First-principles data

Within r²SCAN, a (100)-cut slab of InPd2SnSr (≈9-Å-thick layer with the outermost Sn substituted by Si, indices in the ordered crystal's lattice basis) is found to have a density of electronic states g(E) within roughly 0.2 eV on either side of the Fermi level of 0.545 states/eV per atom.
Within GGA-PBEsol, a (110) film of TiNbVIr (about 13 Å thick, with Pt for the outermost Ir) is found to have a density of electronic states g(E) within roughly 0.2 eV on either side of the Fermi level of 0.859 states/eV per atom.
Within HSE, a (0001)-cut slab of CoMn3 (~8 Å thick) is found to have a density of electronic states g(E) within roughly 0.2 eV on either side of the Fermi level of 0.702 states/eV per atom.
Within HSE, the (110) surface of MgYPd2 in P4/mmm (7.1 Å film) is found to have a density of electronic states g(E) within roughly 0.2 eV on either side of the Fermi level of 0.374 states/eV per atom.
Ta2Te3 in C2/m was studied in HSE06+D3(BJ), where its density of electronic states g(E) within roughly 0.2 eV on either side of the Fermi level equals 0.256 states/eV per atom.
Within r²SCAN, GaMnNiPd(100) surface in I-4m2 (d_slab = 5.7 Å) is found to have a density of electronic states g(E) within roughly 0.2 eV on either side of the Fermi level of 0.556 states/eV per atom, a spin polarization near the Fermi level of -21.04 % and a maximum atom-resolved spin moment of 4.356 Bohr magnetons.
Within HSE, Ca3PdZn8(100) surface in C2/m (d_slab = 4.4 Å) is found to have a density of electronic states g(E) within roughly 0.2 eV on either side of the Fermi level of 0.465 states/eV per atom.
Within GGA-PBEsol, BiS4Sr3(100) surface in I4/mmm (d_slab = 15.0 Å) is found to have a density of electronic states g(E) within roughly 0.2 eV on either side of the Fermi level of 0.152 states/eV per atom.
Cu2HfSc3(110) surface in P4/mmm (d_slab = 4.5 Å) was studied in r2SCAN+SOC, where its density of electronic states g(E) within roughly 0.2 eV on either side of the Fermi level equals 1.093 states/eV per atom.
SeSnTe(110) surface in Pnma (d_slab = 7.8 Å) was studied in HSEsol, where its density of electronic states g(E) within roughly 0.2 eV on either side of the Fermi level equals 0.320 states/eV per atom.
CaCu2La2O6(101) surface in I4/mmm (d_slab = 11.1 Å) was studied in vdW-DF3-opt1, where its density of electronic states g(E) within roughly 0.2 eV on either side of the Fermi level equals 0.301 states/eV per atom.
Within vdW-DF2, IrPd8(001) surface in I4/mmm (d_slab = 3.9 Å) is found to have a density of electronic states g(E) within roughly 0.2 eV on either side of the Fermi level of 1.694 states/eV per atom.
Within GGA-PBEsol, Ge2PtTi in Pmc21 is found to have a density of electronic states g(E) within roughly 0.2 eV on either side of the Fermi level of 0.578 states/eV per atom.
Al2NbNi(110) surface in P4/mmm (d_slab = 4.0 Å) was studied in r²SCAN (remark: doubtful), where its density of electronic states g(E) within roughly 0.2 eV on either side of the Fermi level equals 0.443 states/eV per atom.
Within HSE, AuNi in P4/nmm is found to have a density of electronic states g(E) within roughly 0.2 eV on either side of the Fermi level of 0.202 states/eV per atom, a spin polarization near the Fermi level of 2.37 % and a maximum atom-resolved spin moment of 0.839 Bohr magnetons.
CuGaNSr(100) surface in P4/nmm (d_slab = 15.0 Å) was studied in r2SCAN+SOC, where its density of electronic states g(E) within roughly 0.2 eV on either side of the Fermi level equals 0.322 states/eV per atom.
Within GGA-PBEsol, C3Mo2Sc2 in C2/m is found to have a density of electronic states g(E) within roughly 0.2 eV on either side of the Fermi level of 0.365 states/eV per atom.
Within r2SCAN+SOC, Cu2HfSi2 in I4/mmm is found to have a density of electronic states g(E) within roughly 0.2 eV on either side of the Fermi level of 0.212 states/eV per atom.
Within HSE, CaAg2Zn2 in I4/mmm is found to have a density of electronic states g(E) within roughly 0.2 eV on either side of the Fermi level of 0.365 states/eV per atom.
Within v2-sregTM, CuNb2(101) surface in I4/mcm (d_slab = 13.3 Å) is found to have a density of electronic states g(E) within roughly 0.2 eV on either side of the Fermi level of 1.137 states/eV per atom.
Within GGA-PBEsol, a (110)-cut slab of Al5Cu4Rh (around 9 Å thick, {310} surface in the parent cubic setting) is found to have a density of electronic states g(E) within roughly 0.2 eV on either side of the Fermi level of 0.339 states/eV per atom.
Within r2SCAN+SOC, Mo8Ta2W(001) surface in C2/m (d_slab = 6.8 Å) is found to have a density of electronic states g(E) within roughly 0.2 eV on either side of the Fermi level of 0.961 states/eV per atom.
AlC2PV4 in P-6m2 was studied in HSE, where its density of electronic states g(E) within roughly 0.2 eV on either side of the Fermi level equals 0.317 states/eV per atom.
Within GAM, a (010)-cut slab of CuTeY2 (≈11-Å-thick layer with the outermost Te substituted by S, indices in the ordered crystal's lattice basis) is found to have a density of electronic states g(E) within roughly 0.2 eV on either side of the Fermi level of 1.000 states/eV per atom.
Within GGA-PBEsol, AgAu2CuSn2(010) surface in Cmme (d_slab = 19.9 Å) is found to have a density of electronic states g(E) within roughly 0.2 eV on either side of the Fermi level of 0.372 states/eV per atom.
Within GGA-PBEsol, the (110) surface of Sc4Ni5Zn in P4/mmm (4.4 Å film) (remark: doubtful) is found to have a density of electronic states g(E) within roughly 0.2 eV on either side of the Fermi level of 0.727 states/eV per atom.
Within LDA, a (10-10)-cut slab of GaIrV (≈12-Å-thick layer with the outermost Ga substituted by In, indices in the ordered crystal's lattice basis) is found to have a density of electronic states g(E) within roughly 0.2 eV on either side of the Fermi level of 0.855 states/eV per atom.
AuInZr(10-10) surface in P-62m (d_slab = 12.4 Å) was studied in BEEF-vdW, where its density of electronic states g(E) within roughly 0.2 eV on either side of the Fermi level equals 0.863 states/eV per atom.
Within GGA-PBEsol, a (100)-cut slab of BaPdSn3 (approximately 10 Å thick, with Au on the outermost Pd sites) (remark: doubtful) is found to have a density of electronic states g(E) within roughly 0.2 eV on either side of the Fermi level of 0.351 states/eV per atom.
Within r²SCAN, CMn2Zn(11-20) surface in R-3m (d_slab = 7.0 Å) is found to have a density of electronic states g(E) within roughly 0.2 eV on either side of the Fermi level of 0.512 states/eV per atom, a spin polarization near the Fermi level of -11.80 % and a maximum atom-resolved spin moment of 3.284 Bohr magnetons.
Within HISS, BNTi2(001) surface in Cmcm (d_slab = 9.0 Å) is found to have a density of electronic states g(E) within roughly 0.2 eV on either side of the Fermi level of 0.268 states/eV per atom.
A (001)-cut slab of OTi3Zn2 (≈8-Å-thick layer with the outermost Ti substituted by Zr, indices in the ordered crystal's lattice basis) was studied in GGA-PBEsol, where its density of electronic states g(E) within roughly 0.2 eV on either side of the Fermi level equals 0.853 states/eV per atom.